DFT results

[PET-OMAD-S (machine-learned potential)] Ag2HgSnTe4 (silver mercury tin telluride) (I-42m): elastic stiffness constant C44 = 17.33 GPa, polycrystalline Poisson's ratio ν (Hill average) = 0.367, longitudinal sound velocity vl (polycrystalline) = 2.948 km s⁻¹, S-wave velocity of the polycrystalline material = 1.349 km s⁻¹, Debye temperature derived from elastic moduli = 141.1 K
[PET-MAD-S 1.6 (machine-learned potential)] K5CuSbAs (R3m): elastic stiffness constant C44 = 6.52 GPa, polycrystalline Poisson's ratio ν (Hill average) = 0.284
[MACE-MPA-0 (machine-learned potential)] Ca2ScTaO6 (calcium scandium tantalum oxide) (P4/mmm): elastic stiffness constant C44 = 69.47 GPa, polycrystalline Poisson's ratio ν (Hill average) = 0.271, longitudinal sound velocity vl (polycrystalline) = 7.317 km s⁻¹, S-wave velocity of the polycrystalline material = 4.100 km s⁻¹, Debye temperature derived from elastic moduli = 574.6 K
[HSE12s] Nb-Mo-Ru compound Nb3MoRu2 (P4/mmm): elastic stiffness constant C44 = 96.72 GPa, polycrystalline Poisson's ratio ν (Hill average) = 0.304, longitudinal sound velocity vl (polycrystalline) = 6.388 km s⁻¹, S-wave velocity of the polycrystalline material = 3.392 km s⁻¹, Debye temperature derived from elastic moduli = 449.7 K
[SevenNet-l3i5 (machine-learned potential)] Rb2AuCl (R-3m): elastic stiffness constant C44 = 8.02 GPa, polycrystalline Poisson's ratio ν (Hill average) = 0.322, longitudinal sound velocity vl (polycrystalline) = 2.191 km s⁻¹, S-wave velocity of the polycrystalline material = 1.122 km s⁻¹, Debye temperature derived from elastic moduli = 109.1 K
[PET-OMat-S (machine-learned potential)] La-Cu-Al compound LaCu3Al2 (P6/mmm): elastic stiffness constant C44 = 57.07 GPa, polycrystalline Poisson's ratio ν (Hill average) = 0.294, longitudinal sound velocity vl (polycrystalline) = 4.819 km s⁻¹, S-wave velocity of the polycrystalline material = 2.605 km s⁻¹, Debye temperature derived from elastic moduli = 336.4 K
[DFT (PBEsol)] HgPbO3 (mercury lead oxide) (R3c): elastic stiffness constant C44 = 42.58 GPa, maximum phonon frequency at Γ (simulation cell) = 546.1 cm-1, polycrystalline Poisson's ratio ν (Hill average) = 0.340, longitudinal sound velocity vl (polycrystalline) = 4.125 km s⁻¹, S-wave velocity of the polycrystalline material = 2.031 km s⁻¹, Debye temperature derived from elastic moduli = 281.2 K
[PET-OMat-S (machine-learned potential)] BaLaSn2Ge2 (barium lanthanum tin germanide) (P-3m1): elastic stiffness constant C44 = 30.72 GPa, polycrystalline Poisson's ratio ν (Hill average) = 0.308, longitudinal sound velocity vl (polycrystalline) = 3.335 km s⁻¹, S-wave velocity of the polycrystalline material = 1.755 km s⁻¹, Debye temperature derived from elastic moduli = 187.2 K
[MACE-MPA-0+D3(BJ) (machine-learned potential)] TeAsI (P6_3mc): elastic stiffness constant C44 = 7.87 GPa, polycrystalline Poisson's ratio ν (Hill average) = 0.303
[SevenNet-l3i5 (machine-learned potential)] Cs2ZnF5 (cesium zinc fluoride) (P4/mmm): elastic stiffness constant C44 = 5.99 GPa, polycrystalline Poisson's ratio ν (Hill average) = 0.305, longitudinal sound velocity vl (polycrystalline) = 2.734 km s⁻¹, S-wave velocity of the polycrystalline material = 1.448 km s⁻¹, Debye temperature derived from elastic moduli = 170.0 K
[MACE-MPA-0 (machine-learned potential)] Ta-Mo compound TaMo7 (P4/mmm): elastic stiffness constant C44 = 84.43 GPa, polycrystalline Poisson's ratio ν (Hill average) = 0.342, longitudinal sound velocity vl (polycrystalline) = 6.406 km s⁻¹, S-wave velocity of the polycrystalline material = 3.139 km s⁻¹, Debye temperature derived from elastic moduli = 416.8 K
[EAM (force field)] Ni-Ag-Cu compound NiAgCu2 (P4mm): elastic stiffness constant C44 = 55.73 GPa, polycrystalline Poisson's ratio ν (Hill average) = 0.381, longitudinal sound velocity vl (polycrystalline) = 4.075 km s⁻¹, S-wave velocity of the polycrystalline material = 1.786 km s⁻¹, Debye temperature derived from elastic moduli = 253.2 K
[MACE-MPA-0 (machine-learned potential)] Y-Ru-Ga compound YRuGa5 (P4/mmm): elastic stiffness constant C44 = 55.65 GPa, polycrystalline Poisson's ratio ν (Hill average) = 0.250, longitudinal sound velocity vl (polycrystalline) = 4.672 km s⁻¹, S-wave velocity of the polycrystalline material = 2.698 km s⁻¹, Debye temperature derived from elastic moduli = 334.8 K
[PET-OMat-S (machine-learned potential)] VNi2Ga (P4/mmm): elastic stiffness constant C44 = 111.6 GPa, polycrystalline Poisson's ratio ν (Hill average) = 0.314, longitudinal sound velocity vl (polycrystalline) = 5.771 km s⁻¹, S-wave velocity of the polycrystalline material = 3.005 km s⁻¹, Debye temperature derived from elastic moduli = 436.1 K
[SevenNet-0 (machine-learned potential)] LaFeCo2 (R-3m): elastic stiffness constant C44 = 10.53 GPa, polycrystalline Poisson's ratio ν (Hill average) = 0.348, longitudinal sound velocity vl (polycrystalline) = 3.788 km s⁻¹, S-wave velocity of the polycrystalline material = 1.828 km s⁻¹, Debye temperature derived from elastic moduli = 234.8 K
[PET-MAD-S 1.6 (machine-learned potential)] Al3NPSb (P3m1): elastic stiffness constant C44 = 33.71 GPa, polycrystalline Poisson's ratio ν (Hill average) = 0.366, longitudinal sound velocity vl (polycrystalline) = 5.511 km s⁻¹, S-wave velocity of the polycrystalline material = 2.533 km s⁻¹, Debye temperature derived from elastic moduli = 317.1 K